Calculated properties

## barium palladium sulfide (BaPdS$_2$) (space group Cmcm)
r2SCAN+rVV10 results
E$_f$: -1.45 eV per atom

## thallium zirconium selenide (TlZr$_2$Se$_4$) (space group Cmcm)
r2SCAN+rVV10 results
E$_f$: -1.30 eV per atom

## SeSiTh (space group P2$_1$/m)
r2SCAN results
E$_f$: -1.35 eV per atom

## lithium lutetium copper selenide (LiLu$_2$CuSe$_4$) (space group Pmc2$_1$)
r2SCAN results
E$_f$: -1.60 eV per atom

## KYPt$_2$ intermetallic (space group P4/mmm)
r2SCAN results
E$_f$: -0.72 eV per atom

## LaNiIrGa$_2$ intermetallic (space group P4/nmm)
r2SCAN results
E$_f$: -0.68 eV per atom

## B-Ta2O5 (space group C2/c)
r2SCAN results
E$_f$: -3.10 eV per atom
experiment: Ta2O5 (phase not stated): formation enthalpy -489 kcal/mol (298 K)

## ordered SnSe$_{0.75}$S$_{1.25}$ (space group P3m1)
r2SCAN+rVV10 results
E$_f$: -0.48 eV per atom

## AgO$_{40}$Sc$_{15}$Se$_8$ (space group P1)
r2SCAN results
E$_f$: -2.58 eV per atom

## yttrium copper scandium telluride (YCu$_2$ScTe$_4$) (space group P2/m)
HSEsol results
E$_f$: -1.04 eV per atom

## Fe$_2$Ga intermetallic (space group P4/mmm)
r2SCAN results
E$_f$: -0.10 eV per atom

## cesium hafnium nitride (Cs$_3$Hf$_{12}$N$_{16}$) (space group R32)
r2SCAN+rVV10 results
E$_f$: -1.74 eV per atom